Simulation summary

Zn4SSe2Te (Pmm2) / DFT-HSE06 (remark: without LO-TO splitting) / top optical phonon 288 cm⁻¹
CdMg3S3Se (Pmm2) / SevenNet-l3i5+D3(BJ) (machine-learned potential) (remark: without LO-TO splitting) / top optical phonon 375 cm⁻¹